Computed values

optB88-vdW gives a substitutional Ta impurity at the Hf site (site 1 of 2) in orthorhombic Hf3Si3P8 [Imm2, #44] (1 in 6) (remark: doubtful: it includes the strain energy of another functional's geometry) a substitutional energy of 1.20 eV.
GGA-PBE gives a substitutional S impurity at the P site (next to 2 B) in tetragonal GaB2P3 [I-4m2, #119] (1 in 15) a substitutional energy of 0.93 eV.
DFT-LDA gives a substitutional I impurity at the S site (site 2 of 2) in rhombohedral tantalum(IV) sulfide [R-3m, #166] (1 in 16) (remark: doubtful: it includes the strain energy of another functional's geometry) a substitutional energy of 1.00 eV.
GGA-PBE gives a substitutional Cd impurity at the Li site in trigonal Ag2Li [P-3m1, #164] (1 in 9) a substitutional energy of 0.00 eV.